crystal, symmetry, system, method, remark, result
triclinic Pb4S2Sn3Te5, No. 1, "Al on the Sn site (next to 3 S and 3 Te), 1 in 6", vdW-DF-cx, doubtful: it includes the strain energy of another functional's geometry, substitution energy 0.1 eV
monoclinic Ag3Cd2HgP3S12, No. 5, -, PET-MAD-S 1.6 (machine-learned potential), -, transverse sound velocity v_t of the polycrystalline aggregate 1.572 km/s; Debye temperature from elastic wave velocities 181.4 K